| crystal | space group | case | theory | remark | result |
|---|---|---|---|---|---|
| Cs2Rb2OAt2 | I4/mmm | - | SG4 | - | bulk modulus 9 GPa |
| Ba4N2HI | R-3m | - | DFT (r2SCAN) | without LO-TO splitting | highest zone-center phonon frequency 714 cm⁻¹ |
| KBr2 | C2/m | +4.5% equibiaxial strain in (100) | hybrid DFT (HSE06) | - | computed smallest direct gap 3.413 eV; energy relative to the unstrained cell 5.940 meV/atom; mean in-plane stress, positive in tension 0.544 GPa |
| Li2KAsS4 | I-42m | - | hybrid DFT (HSE06) | - | computed band gap 3.0 eV |
| ordered In0.25Al0.75P0.5As0.5 | Cm | - | DFT (r2SCAN) | - | lowest optical phonon at the zone centre (negative if imaginary) 67.94 cm⁻¹ |
| AlIrTaLi | F-43m | - | DFT (PBEsol) | - | bulk modulus 192 GPa |
| In2Ir2Sr | I4/mmm | - | DFT (PBEsol) | - | volume 22 Å³ per atom |
| ZnHfTi2 | I4/mmm | - | DFT (PBEsol) | - | lowest optical phonon at the zone centre (negative if imaginary) 134.9 cm⁻¹; resistivity from phonons at 300 K (in the basal plane) 45.76 μΩ cm; resistivity from phonons at 300 K (along c) 49.32 μΩ cm; electron-phonon coupling constant λ 0.247; electrons' mean free path at 300 K 5.223 nm |
| VMgGe | P4/nmm | - | DFT (PBEsol) | - | resistivity at 300 K 40 μΩ cm |
| AlB2-type HfB2 | P6/mmm | - | DFT (PBEsol) | - | density of states within about 0.4 eV of the Fermi level 0.097 states/eV per atom; Drude plasma energy (mean over directions) 4.745 eV; Drude plasma energy (in the basal plane) 4.825 eV; Drude plasma energy (along c) 4.582 eV; resistivity times mean free path, ρλ (mean over directions) 21.49 10⁻¹⁶ Ω m²; resistivity times mean free path, ρλ (in the basal plane) 20.80 10⁻¹⁶ Ω m² |
| Hf2ZrS2Se4 | C2/m | -3% biaxial strain in the (001) plane | r2SCAN+D3(BJ) | - | longest distance from Hf to its first shell of neighbours 2.661 Å; strain normal to the (001) plane 1.990 % |
| GeZr2O6 | Cm | - | hybrid DFT (HSE06) | - | computed smallest direct gap 4.338 eV |